First-principles data

## Ti<sub>4</sub>S<sub>5</sub>Te<sub>3</sub> in P3m1, uniaxial [11-20] strain of -1.2%
r2SCAN+D3(BJ)-ATM results
mean atomic volume: 22 Å³ per atom

## Ba<sub>2</sub>CrSbO<sub>6</sub> in Fm-3m
r²SCAN results
mean atomic volume: 13 Å³ per atom

## TaNb<sub>3</sub>Mo<sub>4</sub> in Pmm2
HSEsol results
mean atomic volume: 17 Å³ per atom

## Y<sub>3</sub>InO in Pm-3m
HSE results
mean atomic volume: 22 Å³ per atom